Crystal, Symmetry, System, Theory, Quadrupole coupling eQVzz/h of ²⁷Al [MHz], Net spin on the atom (in its Voronoi cell) [electrons]
α-Al2O3, R-3c, "C on Al's site next to interstitial O, charge +2, spin 1/2, about C1 symmetry, nucleus: Al with 6 O at 1.79 to 2.10 Å, 1.93 Å from the atom with the most spin", DD-PBE0 on HSE06 geometries, 3.10, -0.006